Relaxed structures from a DFT study of a Si dangling bond (backed by two Si and one O) near the interface of HfO2 on Si(001)

They can include metastable forms and reference structures, such as a clean host or a free molecule. Learned potentials proposed many of the starting structures, and made any amorphous part.

A reaction's end (H5Hf39O91Si104, net moment 1 μB), relaxed in r2SCAN:
239
Lattice="10.8885 0 0 0 10.8885 0 -0.3885 -0.5417 31.6355" pbc="T T T"
O 1.403 9.377 0.173
O 1.226 4.14 0.272
Si 7.678 8.403 0.386
Si 0.197 10.471 0.407
Si 2.424 3.047 0.548
Si 5.459 10.764 0.493
Si 0.008 5.176 0.646
Si 7.566 3.068 0.742
Si 5.921 4.795 0.706
Si 2.478 8.238 0.652
H 5.269 7.003 0.892
Si 1.251 1.31 1.696
Si 9.38 9.455 1.71
Si 6.553 6.843 1.775
Si 6.627 1.316 1.939
Si 9.345 4.027 1.949
Si 4.027 4.057 1.925
Si 1.208 6.748 1.914
Si 3.986 9.525 1.891
Si 2.582 0.015 3.182
Si 8.093 -0.05 3.167
Si 10.768 2.611 3.174
Si 2.647 5.447 3.242
Si 10.69 8.126 3.189
Si 5.258 2.637 3.317
Si 8.031 5.454 3.276
Si 5.33 8.181 3.291
Si 1.245 4.031 4.529
Si 1.192 9.514 4.524
Si 3.9 1.305 4.648
Si 9.408 1.304 4.574
Si 6.647 4.061 4.595
Si 3.95 6.811 4.625
Si 9.393 6.795 4.624
Si 6.724 9.527 4.591
Si 10.745 -0.045 5.944
Si 8.034 2.686 5.92
Si 10.779 5.399 5.915
Si 2.547 8.162 5.928
Si 5.321 -0.037 5.951
Si 2.56 2.701 5.964
Si 5.295 5.422 5.967
Si 8.036 8.155 5.969
Si 1.2 1.332 7.303
Si 6.666 1.338 7.311
Si 3.929 4.058 7.328
Si 9.4 4.051 7.272
Si 1.219 6.772 7.308
Si 6.666 6.791 7.305
Si 3.937 9.493 7.288
Si 9.389 9.5 7.334
Si 2.58 -0.026 8.633
Si 8.042 5.421 8.625
Si 8.014 -0.03 8.687
Si 5.3 2.691 8.678
Si 10.737 2.698 8.655
Si 2.574 5.419 8.693
Si 5.281 8.13 8.657
Si 10.739 8.125 8.679
Si 3.908 1.322 10.022
Si 9.383 1.351 10.024
Si 1.198 4.044 10.045
Si 6.682 4.084 9.992
Si 3.952 6.776 10.048
Si 9.374 6.753 10.035
Si 1.236 9.502 10.001
Si 6.62 9.49 10.033
Si -0.114 -0.01 11.348
Si 5.242 -0.039 11.393
Si 2.558 2.674 11.406
Si 8.034 2.746 11.358
Si 5.32 5.396 11.389
Si 10.736 5.406 11.417
Si 2.58 8.149 11.379
Si 7.96 8.084 11.371
Si 6.593 1.426 12.639
Si 9.366 9.494 12.594
Si 3.949 4.032 12.737
Si 1.253 6.77 12.736
Si 1.205 1.323 12.805
Si 9.376 4.056 12.806
Si 6.634 6.727 12.819
Si 3.894 9.484 12.802
Si 7.994 0.04 13.818
Si 10.696 8.146 13.967
Si 5.279 2.692 14.146
Si 2.653 5.411 14.107
Si 2.55 -0.033 14.204
Si -0.119 2.721 14.181
Si 8.002 5.364 14.217
Si 5.226 8.08 14.154
Si 6.685 9.592 15.162
Si 9.241 1.317 15.31
Si 9.471 6.765 15.419
Si 1.124 9.418 15.441
Si 1.314 4.091 15.527
Si 3.965 1.303 15.578
Si 6.599 4.019 15.622
Si 3.925 6.723 15.651
Si 8.109 8.335 16.442
Si 10.324 10.596 16.563
Si 0.337 5.865 16.727
Si 1.984 7.616 16.67
Si 5.551 -0.019 16.759
Si 7.684 2.286 16.801
Si 2.908 2.961 16.903
Si 5.14 5.2 17.114
O 9.177 9.479 17.207
O 6.638 1.1 17.341
O 6.974 7.645 17.338
O 4.026 4.017 17.585
O 10.572 0.431 18.023
H 8.384 2.83 17.991
O 4.992 9.886 17.968
H 2.159 8.048 18.074
O -0.027 5.42 18.237
O 2.341 2.327 18.302
O 5.724 5.757 18.542
Hf 5.952 8 19.035
Hf 9.207 10.231 19.304
O 7.69 8.991 19.412
Hf 0.97 1.4 19.463
O 1.644 10.292 19.539
O 3.883 7.883 19.578
Hf 3.648 9.994 19.702
O 10.547 2.84 19.781
O 8.553 6.157 19.849
O 8.061 0.897 19.879
O 4.301 1.057 19.932
O 5.944 3.015 20.027
Hf 10.088 4.862 19.971
Hf 3.911 3.168 20.2
O 10.086 8.743 20.304
Hf 6.798 4.959 20.443
O 2.448 4.556 20.486
O 5.456 9.721 20.624
O 8.474 3.78 20.652
O 10.461 0.379 20.782
Hf 6.221 0.888 20.766
O 6.49 7.134 20.751
O 4.782 5.061 21.049
O 2.057 1.967 21.072
Hf 3.301 6.612 21.136
Hf 8.357 7.85 21.174
Hf 9.18 2.012 21.375
O 0.316 5.28 21.548
Hf 0.829 9.578 21.472
O 1.486 7.646 21.578
O 2.921 10.07 21.632
O 7.579 9.909 21.896
O 7.28 1.945 22.17
O 4.016 2.884 22.239
Hf 1.636 3.813 22.289
O 4.386 7.665 22.326
O 9.104 6.354 22.42
O 6.865 4.958 22.491
O 5.218 0.478 22.638
O -0.253 2.828 22.553
Hf 3.174 0.874 22.735
Hf 5.661 9.108 22.752
O 3.003 5.436 22.94
O 10.145 8.742 22.852
Hf 0.128 6.765 23.004
Hf 4.986 4.534 23.224
O 1.038 -0.256 23.264
O 7.381 7.972 23.254
O 9.188 0.772 23.393
O 2.01 2.256 23.681
Hf 8.585 9.76 23.716
Hf 7.793 6.017 24.021
Hf 0.176 1.482 24.081
Hf 6.746 1.496 24.075
O 0.831 5.046 24.064
O 1.608 7.724 24.342
O 5.988 3.262 24.386
O 6.613 10.361 24.449
O 3.277 -0.254 24.477
O 5.681 5.998 24.518
O 9.893 6.661 24.84
O 4.927 8.572 24.755
Hf 2.589 5.991 24.969
O 3.63 4.234 25.101
O 8.514 4.422 25.194
Hf 1.615 9.579 25.233
O 0.212 2.864 25.528
O 5.081 1.357 25.58
O 7.958 1.511 25.747
O 8.799 9.608 25.703
O 0.693 0.405 25.786
Hf 10.477 4.805 25.765
O 7.602 7.025 25.866
Hf 4.779 10.279 25.863
Hf 5.624 7.251 26.12
Hf 4.321 2.984 26.434
O 3.614 6.819 26.534
O 1.37 5.648 26.552
Hf 9.368 7.766 26.57
O 0.29 8.731 26.692
O 3.032 9.473 26.745
Hf 7.748 3.291 26.815
O 5.891 4.195 26.88
O 6.171 9.184 27.061
Hf 7.972 -0.12 27.297
Hf 0.429 1.827 27.347
O 2.442 2.682 27.348
O 9.727 3.369 27.337
O 9.854 5.986 27.511
O 4.468 0.312 27.933
O 9.783 0.487 27.86
O 7.077 1.717 28.006
Hf 2.263 6.607 28.169
O 6.033 6.751 28.16
O 8.858 8.891 28.219
O 1.4 0.216 28.539
O 4.681 2.932 28.722
O 7.79 4.333 28.711
O 3.629 5.245 28.711
Hf -0.118 9.715 28.678
Hf 3.058 9.92 28.705
Hf 5.809 4.873 28.861
O 1.596 8.457 28.928
Hf 10.009 4.593 29.016
O 0.457 2.93 29.104
O 6.927 -0.428 29.16
Hf 2.435 3.582 29.175
O 1.12 5.303 29.164
Hf 6.367 8.503 29.205
Hf 5.606 1.169 29.274
O 4.371 8.54 29.398
O 7.514 7.384 30.487
O 10.221 10.207 30.526
H 3.551 7.494 30.601
O 2.758 2.38 30.733
O 4.574 0.117 30.767
O 5.466 4.699 30.793
H 7.419 2.135 30.922
O 9.753 5.072 30.925
O 2.811 6.975 30.988
O 6.172 9.079 31.593

A reaction's end (H5Hf39O91Si104, net moment 1 μB), relaxed in HSE06:
239
Lattice="10.8885 0 0 0 10.8885 0 -0.3885 -0.5417 31.6355" pbc="T T T"
O 1.406 9.387 0.221
O 6.598 9.667 0.155
O 1.212 4.166 0.33
Si 0.194 10.479 0.425
Si 7.683 8.437 0.479
Si 2.399 3.066 0.618
Si 5.516 10.837 0.6
Si 5.809 5.007 0.718
Si 0.003 5.218 0.671
Si 7.467 3.238 0.788
Si 2.447 8.29 0.862
Si 1.222 1.33 1.737
Si 9.383 9.503 1.769
Si 6.693 6.819 1.916
Si 6.631 1.432 2.015
Si 3.994 4.121 1.964
Si 9.32 4.085 1.971
Si 1.15 6.777 2.017
Si 3.993 9.61 1.957
Si 8.091 0.02 3.202
Si 2.567 0.071 3.24
Si 10.728 2.641 3.191
Si 2.61 5.472 3.302
Si 8.05 5.514 3.333
Si 5.304 8.164 3.268
Si 10.653 8.174 3.27
Si 5.238 2.723 3.371
Si 9.399 1.344 4.623
Si 1.207 4.052 4.562
Si 6.647 4.119 4.64
Si 6.693 9.55 4.568
Si 1.188 9.552 4.567
Si 3.881 1.373 4.689
Si 3.931 6.842 4.655
Si 9.377 6.843 4.703
Si 5.304 -0.009 5.948
Si 10.739 -0.009 5.98
Si 2.532 2.746 6.005
Si 8.018 2.723 5.954
Si 10.764 5.43 5.955
Si 5.282 5.465 6.002
Si 2.539 8.195 5.958
Si 7.995 8.207 5.997
Si 1.185 1.366 7.336
Si 6.649 1.36 7.321
Si 9.383 4.084 7.302
Si 1.211 6.803 7.333
Si 6.642 6.837 7.337
Si 3.927 9.531 7.304
Si 3.912 4.098 7.354
Si 9.368 9.539 7.353
Si 2.569 0.004 8.649
Si 8.023 5.458 8.641
Si 7.997 0.004 8.703
Si 5.282 2.715 8.684
Si 10.719 2.73 8.678
Si 2.561 5.454 8.718
Si 5.26 8.17 8.68
Si 10.72 8.155 8.688
Si 3.897 1.348 10.032
Si 9.367 1.38 10.037
Si 6.666 4.11 9.994
Si 9.362 6.782 10.046
Si 1.222 9.528 10.007
Si 6.608 9.521 10.046
Si 1.185 4.072 10.058
Si 3.937 6.809 10.065
Si -0.128 0.015 11.349
Si 5.23 -0.012 11.4
Si 2.544 2.697 11.408
Si 8.019 2.775 11.361
Si 5.307 5.42 11.39
Si 10.723 5.432 11.422
Si 7.946 8.11 11.374
Si 2.562 8.177 11.385
Si 6.583 1.452 12.636
Si 9.355 9.516 12.591
Si 3.938 4.053 12.73
Si 1.242 6.791 12.735
Si 1.193 1.344 12.802
Si 9.366 4.079 12.805
Si 6.625 6.749 12.815
Si 3.882 9.508 12.801
Si 7.984 0.062 13.807
Si 10.684 8.164 13.957
Si 5.267 2.713 14.134
Si 2.644 5.429 14.095
Si 5.215 8.099 14.144
Si 2.538 -0.012 14.196
Si -0.13 2.741 14.173
Si 7.992 5.386 14.208
Si 6.676 9.61 15.147
Si 9.235 1.332 15.299
Si 9.464 6.783 15.405
Si 1.115 9.43 15.422
Si 1.309 4.107 15.512
Si 3.958 1.321 15.559
Si 6.59 4.037 15.602
Si 3.919 6.734 15.632
Si 8.103 8.354 16.423
Si 10.318 -0.283 16.545
Si 1.978 7.626 16.643
Si 5.541 -0.003 16.741
Si 0.33 5.878 16.705
Si 7.67 2.3 16.774
Si 2.906 2.976 16.884
Si 5.136 5.213 17.095
O 9.172 9.492 17.189
O 6.622 1.121 17.311
O 6.969 7.673 17.322
O 4.022 4.033 17.556
O 10.584 0.421 18.009
H 8.365 2.839 17.966
H 2.166 8.055 18.046
O 4.988 9.909 17.955
O -0.036 5.426 18.21
O 2.347 2.33 18.277
O 5.729 5.764 18.519
Hf 5.965 8.005 19.029
Hf 9.225 10.216 19.29
Hf 0.988 1.392 19.441
O 7.714 8.971 19.41
O 1.66 10.289 19.527
O 3.894 7.887 19.572
Hf 3.663 9.992 19.696
O 10.564 2.832 19.766
O 8.075 0.872 19.866
O 4.306 1.058 19.943
Hf 10.099 4.852 19.947
O 8.567 6.146 19.855
O 5.949 3.006 20.029
Hf 3.921 3.169 20.202
O 10.1 8.736 20.304
Hf 6.812 4.957 20.433
O 2.464 4.562 20.487
O 8.487 3.769 20.621
O 5.476 9.724 20.606
Hf 6.232 0.889 20.75
O 6.505 7.127 20.734
O 10.481 0.371 20.759
O 2.074 1.975 21.048
O 4.796 5.053 21.041
Hf 3.319 6.606 21.132
Hf 8.368 7.837 21.172
Hf 9.201 2.004 21.344
O 0.319 5.268 21.532
Hf 0.842 9.563 21.457
O 1.5 7.634 21.576
O 2.932 10.07 21.619
O 7.591 9.871 21.899
O 7.313 1.92 22.145
O 4.025 2.883 22.235
Hf 1.641 3.805 22.277
O 4.404 7.66 22.317
O 9.116 6.35 22.43
O -0.243 2.808 22.539
O 6.879 4.982 22.47
O 5.242 0.477 22.628
Hf 3.194 0.875 22.714
Hf 5.679 9.096 22.748
O 10.161 8.726 22.849
O 3.02 5.424 22.939
Hf 0.138 6.747 22.997
Hf 5.011 4.527 23.215
O 1.061 -0.28 23.252
O 7.394 7.956 23.268
O 9.212 0.746 23.377
O 2.014 2.241 23.653
Hf 8.599 9.74 23.71
Hf 6.762 1.499 24.047
O 0.843 5.018 24.046
Hf 7.808 5.991 24.029
Hf 0.192 1.455 24.055
O 6.076 3.277 24.312
O 1.612 7.691 24.342
O 6.627 10.366 24.449
O 3.304 -0.248 24.458
O 5.696 5.991 24.521
O 4.954 8.584 24.747
O 9.908 6.614 24.838
Hf 2.595 5.952 24.961
O 3.67 4.209 25.11
O 8.537 4.39 25.199
Hf 1.644 9.559 25.203
O 0.224 2.812 25.527
O 5.086 1.419 25.591
O 7.98 1.474 25.727
O 8.827 9.55 25.691
O 0.697 0.362 25.758
Hf 10.497 4.754 25.759
Hf 4.82 10.318 25.836
O 7.615 6.982 25.889
Hf 5.635 7.256 26.104
Hf 4.281 3.005 26.52
O 1.389 5.567 26.531
O 3.612 6.836 26.506
Hf 9.407 7.717 26.553
O 0.307 8.711 26.694
O 3.076 9.477 26.689
Hf 7.775 3.228 26.809
O 5.937 4.118 26.893
O 6.23 9.176 27.026
Hf 8.005 -0.162 27.269
Hf 0.422 1.75 27.331
O 9.745 3.332 27.338
O 2.444 2.507 27.385
O 9.9 5.936 27.522
O 4.525 0.283 27.924
O 9.824 0.387 27.852
O 7.168 1.658 28.011
Hf 2.343 6.473 28.162
O 5.978 6.703 28.175
O 8.867 8.793 28.224
O 3.639 4.893 28.308
O 1.411 0.146 28.544
Hf 3.081 9.891 28.623
O 7.798 4.294 28.746
Hf -0.081 9.633 28.689
O 4.797 2.839 28.837
Hf 5.833 4.792 28.853
O 1.693 8.385 28.887
Hf 10.044 4.546 29.024
O 0.442 2.846 29.101
Hf 6.517 8.47 29.148
O 7.041 -0.477 29.158
Hf 2.41 3.444 29.186
O 1.195 5.189 29.191
Hf 5.69 1.083 29.294
O 4.561 8.759 29.431
H 3.889 7.588 30.033
O 3.346 6.737 30.136
H 3.953 6.055 30.491
O 10.242 10.158 30.529
O 7.498 7.415 30.579
O 2.721 2.347 30.808
O 5.192 4.907 30.785
O 4.731 0.237 30.888
O 9.795 5.088 30.916
H 7.325 2.281 30.975

A reaction's end (H5Hf39O91Si104, net moment 1 μB), relaxed in HSE06:
239
Lattice="10.8885 0 0 0 10.8885 0 -0.3885 -0.5417 31.6355" pbc="T T T"
O 6.584 9.647 0.009
O 1.423 9.397 0.209
O 1.235 4.145 0.309
Si 7.682 8.419 0.412
Si 0.209 10.48 0.424
Si 2.43 3.051 0.577
Si 5.512 10.803 0.555
Si 5.942 4.793 0.732
Si 0.021 5.186 0.664
Si 2.499 8.262 0.685
Si 7.593 3.077 0.794
H 5.263 6.96 0.94
Si 1.256 1.319 1.722
Si 9.395 9.461 1.732
Si 6.567 6.856 1.803
Si 4.044 4.059 1.945
Si 1.225 6.76 1.931
Si 4.009 9.553 1.916
Si 6.666 1.335 2.008
Si 9.363 4.048 1.983
Si 2.592 0.028 3.204
Si 8.125 -0.046 3.205
Si 10.782 2.623 3.198
Si 10.704 8.133 3.208
Si 5.269 2.65 3.35
Si 2.664 5.455 3.256
Si 8.035 5.473 3.293
Si 5.343 8.197 3.311
Si 1.262 4.042 4.544
Si 1.203 9.522 4.54
Si 9.43 1.316 4.602
Si 6.657 4.076 4.614
Si 3.962 6.822 4.638
Si 9.403 6.806 4.642
Si 6.74 9.536 4.613
Si 3.908 1.315 4.671
Si 8.043 2.696 5.933
Si 10.789 5.406 5.925
Si 2.556 8.168 5.938
Si 5.331 -0.03 5.964
Si 10.762 -0.038 5.963
Si 2.569 2.711 5.981
Si 5.305 5.434 5.982
Si 8.047 8.163 5.987
Si 1.212 1.34 7.316
Si 6.675 1.347 7.32
Si 3.939 4.068 7.339
Si 9.41 4.058 7.279
Si 1.228 6.779 7.316
Si 6.675 6.799 7.317
Si 3.946 9.498 7.295
Si 9.399 9.509 7.346
Si 2.589 -0.022 8.638
Si 8.049 5.425 8.629
Si 8.02 -0.024 8.692
Si 5.307 2.697 8.683
Si 10.742 2.703 8.66
Si 2.579 5.425 8.698
Si 5.287 8.136 8.662
Si 10.746 8.129 8.684
Si 3.915 1.325 10.023
Si 9.387 1.356 10.025
Si 1.202 4.048 10.045
Si 6.688 4.089 9.992
Si 3.957 6.781 10.049
Si 9.38 6.757 10.035
Si 1.242 9.506 10.001
Si 6.625 9.496 10.033
Si -0.112 -0.007 11.343
Si 5.245 -0.036 11.391
Si 2.56 2.674 11.398
Si 8.037 2.749 11.355
Si 5.323 5.398 11.384
Si 10.739 5.408 11.414
Si 7.962 8.086 11.364
Si 2.583 8.152 11.375
Si 6.595 1.43 12.63
Si 9.366 9.494 12.583
Si 3.95 4.031 12.723
Si 1.255 6.771 12.727
Si 1.207 1.324 12.796
Si 9.379 4.059 12.8
Si 6.636 6.73 12.809
Si 3.895 9.486 12.795
Si 7.993 0.037 13.803
Si 10.694 8.146 13.952
Si 5.277 2.693 14.13
Si 2.652 5.407 14.089
Si 5.225 8.078 14.14
Si 2.547 -0.034 14.192
Si -0.119 2.72 14.167
Si 8.001 5.366 14.203
Si 6.68 9.592 15.148
Si 9.242 1.313 15.291
Si 9.468 6.769 15.402
Si 1.119 9.414 15.423
Si 1.312 4.092 15.508
Si 3.962 1.306 15.557
Si 6.594 4.022 15.6
Si 3.923 6.715 15.626
Si 8.105 8.339 16.427
Si 10.318 10.591 16.549
Si 1.981 7.607 16.638
Si 5.544 -0.016 16.741
Si 0.33 5.862 16.704
Si 7.678 2.285 16.766
Si 2.905 2.961 16.882
Si 5.135 5.198 17.095
O 9.171 9.479 17.194
O 6.633 1.103 17.305
O 6.971 7.66 17.329
O 4.021 4.017 17.555
O 10.569 0.419 18.01
H 8.377 2.82 17.958
H 2.173 8.034 18.041
O 4.985 9.902 17.959
O -0.044 5.418 18.21
O 2.333 2.322 18.273
O 5.718 5.757 18.52
Hf 5.951 8.001 19.027
Hf 9.202 10.228 19.293
Hf 0.969 1.398 19.444
O 7.69 8.983 19.413
O 1.645 10.296 19.529
O 3.881 7.891 19.571
Hf 3.649 9.998 19.7
O 10.544 2.836 19.771
O 8.055 0.884 19.881
O 4.296 1.061 19.946
O 8.554 6.151 19.857
O 5.935 3.012 20.044
Hf 10.085 4.856 19.951
Hf 3.907 3.172 20.21
O 10.078 8.748 20.302
Hf 6.795 4.957 20.447
O 2.447 4.564 20.488
O 8.473 3.775 20.634
O 5.454 9.726 20.618
O 6.489 7.125 20.735
O 10.46 0.379 20.763
Hf 6.215 0.889 20.772
O 4.777 5.061 21.047
O 2.055 1.978 21.053
Hf 3.298 6.614 21.131
Hf 8.35 7.846 21.169
Hf 9.178 2.01 21.359
O 0.303 5.275 21.537
Hf 0.82 9.575 21.46
O 1.477 7.644 21.573
O 2.908 10.075 21.622
O 7.566 9.899 21.903
O 7.288 1.932 22.174
O 3.999 2.891 22.24
Hf 1.625 3.813 22.281
O 4.382 7.667 22.316
O 9.094 6.357 22.426
O -0.259 2.82 22.543
O 6.858 4.956 22.491
O 5.21 0.482 22.637
Hf 3.165 0.876 22.723
O 10.137 8.738 22.846
Hf 5.655 9.105 22.752
O 2.998 5.44 22.936
Hf 0.116 6.761 22.998
Hf 4.978 4.537 23.224
O 1.033 -0.262 23.258
O 7.373 7.967 23.252
O 9.193 0.758 23.393
O 1.997 2.251 23.663
Hf 8.575 9.753 23.712
Hf 7.785 6.013 24.025
Hf 0.169 1.479 24.072
Hf 6.731 1.495 24.077
O 0.824 5.045 24.058
O 1.593 7.715 24.337
O 5.963 3.253 24.379
O 6.6 10.36 24.443
O 3.275 -0.258 24.463
O 5.682 5.992 24.521
O 9.881 6.649 24.838
O 4.931 8.562 24.754
Hf 2.576 5.984 24.96
O 3.625 4.236 25.097
O 8.504 4.416 25.203
Hf 1.604 9.58 25.208
O 0.199 2.855 25.524
O 5.076 1.353 25.597
O 8.778 9.595 25.701
O 0.694 0.406 25.774
O 7.939 1.505 25.751
Hf 10.465 4.796 25.764
Hf 4.778 10.271 25.85
O 7.595 7.017 25.872
Hf 5.619 7.242 26.128
Hf 4.314 2.986 26.433
O 1.362 5.634 26.543
O 3.603 6.804 26.53
Hf 9.367 7.76 26.565
O 0.276 8.741 26.674
O 3.028 9.458 26.711
Hf 7.746 3.284 26.832
O 5.887 4.18 26.894
O 6.148 9.166 27.063
Hf 7.975 -0.125 27.298
Hf 0.428 1.82 27.34
O 9.73 3.369 27.338
O 2.439 2.673 27.352
O 9.858 5.979 27.512
O 4.46 0.29 27.945
O 9.786 0.476 27.858
O 7.096 1.709 28.024
Hf 2.249 6.573 28.155
O 6.003 6.745 28.18
O 8.865 8.887 28.213
O 1.395 0.197 28.527
O 4.678 2.916 28.727
O 7.787 4.331 28.712
O 3.62 5.222 28.715
Hf -0.129 9.706 28.681
Hf 3.035 9.893 28.65
Hf 5.796 4.857 28.878
O 1.587 8.426 28.896
Hf 10.007 4.584 29.021
O 6.928 -0.444 29.144
O 0.453 2.917 29.098
Hf 2.428 3.56 29.188
O 1.12 5.279 29.166
Hf 6.349 8.501 29.216
Hf 5.609 1.153 29.276
O 4.367 8.592 29.441
O 7.498 7.405 30.511
O 10.244 10.196 30.538
H 3.535 7.556 30.612
O 2.743 2.378 30.756
O 5.485 4.675 30.813
O 4.681 0.205 30.853
O 9.774 5.059 30.934
H 7.463 2.13 30.986
O 2.828 7.013 31.02
